the gas-phase protolysis Sc(OH)2Cl + H2O → Sc(OH)3 + HCl | collision-limit rate theory on r²SCAN-D4//ωB97X-D3(BJ) (remark: the same calculation in ωB97M-V missed its lab check on rates; no saddle was found, and the real rate may be far lower; a structure keeps a stray imaginary mode) | log10 of an upper limit on the rate constant (cm³ molecule⁻¹ s⁻¹) at 100 °C in the high-pressure limit: -16.8 | log10 of an upper limit on the rate constant (cm³ molecule⁻¹ s⁻¹) at 200 °C in the high-pressure limit: -15.2 | log10 of an upper limit on the rate constant (cm³ molecule⁻¹ s⁻¹) at 300 °C in the high-pressure limit: -14.1 | log10 of an upper limit on the rate constant (cm³ molecule⁻¹ s⁻¹) at 400 °C in the high-pressure limit: -13.4
the gas-phase ligand exchange Ta(CH3O)5 + SiH3N(CH3)2 → Ta(N(CH3)2)(CH3O)4 + SiH3OCH3 | collision-limit rate theory on ωB97M-V//ωB97X-D3(BJ) (remark: not checked against measurements; no saddle was found, and the real rate may be far lower) | log10 of an upper limit on the rate constant (cm³ molecule⁻¹ s⁻¹) at 100 °C in the high-pressure limit: -11.0 | log10 of an upper limit on the rate constant (cm³ molecule⁻¹ s⁻¹) at 200 °C in the high-pressure limit: -10.8 | log10 of an upper limit on the rate constant (cm³ molecule⁻¹ s⁻¹) at 300 °C in the high-pressure limit: -10.6 | log10 of an upper limit on the rate constant (cm³ molecule⁻¹ s⁻¹) at 400 °C in the high-pressure limit: -10.5
gas-phase formation of TiH2Cl2 and BH2Cl from TiHCl3 and BH3 via ligand exchange | collision-limit rate theory on r²SCAN-D4//ωB97X-D3(BJ) (remark: not checked against measurements; no saddle was found, and the real rate may be far lower; the pair may be trapped as a complex) | log10 of an upper limit on the rate constant (cm³ molecule⁻¹ s⁻¹) at 100 °C in the high-pressure limit: -23.1 | log10 of an upper limit on the rate constant (cm³ molecule⁻¹ s⁻¹) at 200 °C in the high-pressure limit: -19.9 | log10 of an upper limit on the rate constant (cm³ molecule⁻¹ s⁻¹) at 300 °C in the high-pressure limit: -17.9 | log10 of an upper limit on the rate constant (cm³ molecule⁻¹ s⁻¹) at 400 °C in the high-pressure limit: -16.4
gas-phase reaction WH3(O)F + H2 → WH4(O) + HF | collision-limit rate theory on PBE0-D3(BJ)//ωB97X-D3(BJ) (remark: the same calculation in ωB97M-V missed its lab check on rates; no saddle was found, and the real rate may be far lower) | log10 of an upper limit on the rate constant (cm³ molecule⁻¹ s⁻¹) at 100 °C in the high-pressure limit: -33.3 | log10 of an upper limit on the rate constant (cm³ molecule⁻¹ s⁻¹) at 200 °C in the high-pressure limit: -27.9 | log10 of an upper limit on the rate constant (cm³ molecule⁻¹ s⁻¹) at 300 °C in the high-pressure limit: -24.4 | log10 of an upper limit on the rate constant (cm³ molecule⁻¹ s⁻¹) at 400 °C in the high-pressure limit: -21.9
gas-phase reaction TaH3F2 + H2 → TaH4F + HF | collision-limit rate theory on PW6B95-D3(BJ)//ωB97X-D3(BJ) (remark: the same calculation in ωB97M-V missed its lab check on rates; no saddle was found, and the real rate may be far lower) | log10 of an upper limit on the rate constant (cm³ molecule⁻¹ s⁻¹) at 100 °C in the high-pressure limit: -38.6 | log10 of an upper limit on the rate constant (cm³ molecule⁻¹ s⁻¹) at 200 °C in the high-pressure limit: -31.9 | log10 of an upper limit on the rate constant (cm³ molecule⁻¹ s⁻¹) at 300 °C in the high-pressure limit: -27.6 | log10 of an upper limit on the rate constant (cm³ molecule⁻¹ s⁻¹) at 400 °C in the high-pressure limit: -24.6
the gas-phase ligand exchange ZrHF3 + AlH3 → ZrH2F2 + AlH2F | collision-limit rate theory on ωB97M-V//ωB97X-D3(BJ) (remark: not checked against measurements; no saddle was found, and the real rate may be far lower; the pair may be trapped as a complex) | log10 of an upper limit on the rate constant (cm³ molecule⁻¹ s⁻¹) at 100 °C in the high-pressure limit: -14.7 | log10 of an upper limit on the rate constant (cm³ molecule⁻¹ s⁻¹) at 200 °C in the high-pressure limit: -13.3 | log10 of an upper limit on the rate constant (cm³ molecule⁻¹ s⁻¹) at 300 °C in the high-pressure limit: -12.5 | log10 of an upper limit on the rate constant (cm³ molecule⁻¹ s⁻¹) at 400 °C in the high-pressure limit: -11.9
gas-phase ligand exchange via proton transfer HfF4 + (CH3)2NNH2 → Hf(CH3N(CH3)NH)F3 + HF | collision-limit rate theory on PW6B95-D3(BJ)//ωB97X-D3(BJ) (remark: the same calculation in ωB97M-V missed its lab check on rates; no saddle was found, and the real rate may be far lower) | log10 of an upper limit on the rate constant (cm³ molecule⁻¹ s⁻¹) at 100 °C in the high-pressure limit: -17.3 | log10 of an upper limit on the rate constant (cm³ molecule⁻¹ s⁻¹) at 200 °C in the high-pressure limit: -15.8 | log10 of an upper limit on the rate constant (cm³ molecule⁻¹ s⁻¹) at 300 °C in the high-pressure limit: -14.8 | log10 of an upper limit on the rate constant (cm³ molecule⁻¹ s⁻¹) at 400 °C in the high-pressure limit: -14.1